- O vacancy occupied by one H in amorphous indium–gallium–tin–zinc oxide with In:Ga:Sn:Zn = 2:1:1:2, E_F at the CBM, chemical potentials referenced to ½O2 and ½H2: DD-PBE0 (remark: a learned potential made the glass; not checked against measurements; some of its traps are shallow in r2SCAN, and may ionise in a larger cell; at some sites another trap is over 1 eV lower) SD of E_form over sites (charge state -1) 0.52 eV
- Cl_i in a-In-Ga-Zn-O (In:Ga:Zn = 4:1:1), E_F = E_CBM, μ = ½E(Cl2): r2SCAN (remark: a learned potential made the glass; not checked against measurements) SD of E_form over sites (charge state -1) 0.23 eV
- one H sitting in an O vacancy of amorphous In-Ti oxide having In:Ti = 5:1, E_F at the CBM, chemical potentials referenced to ½O2 and ½H2: HISS (remark: a learned potential made the glass; not checked against measurements; single trapped electrons weren't searched, and may be lower in hybrids) SD of E_form over sites (charge state +1) 0.36 eV
- hydrogen-occupied oxygen vacancy (one H) in a-In-Ga-Sn-O, metal atomic ratio In:Ga:Sn = 4:1:1, E_F at the CBM, chemical potentials referenced to ½O2 and ½H2: r2SCAN (remark: a learned potential made the glass; not checked against measurements; some of its traps are shallow in r2SCAN, and may ionise in a larger cell; at some sites another trap is over 1 eV lower) SD of E_form over sites (charge state -1) 0.59 eV
- interstitial H in amorphous In-La oxide (In:La = 5:1), Fermi level at the conduction band minimum, against ½H2: r2SCAN (remark: a learned potential made the glass; not checked against measurements; some of its traps are shallow in r2SCAN, and may ionise in a larger cell) SD of E_form over sites (charge state -1) 0.42 eV
- interstitial H in amorphous In-W oxide (In:W = 5:1), Fermi level at the conduction band minimum, against ½H2: HSE06 (remark: a learned potential made the glass; not checked against measurements; single trapped electrons weren't searched, and may be lower in hybrids) SD of E_form over sites (charge state +1) 0.24 eV, SD of E_form over sites (charge state -1) 0.30 eV, site-to-site standard deviation of the defect formation energy (q = -1, hydride only for q = -1) 0.29 eV